Simulation summary

According to HSE, Na on Ga's site in GaAl3P4 [P-43m] (an ordered alloy) has a distance from the Na atom to its nearest neighbour, P (charge -2) of 2.59 Å and a displacement of the Na atom from the lattice site (charge -2) of 0.02 Å.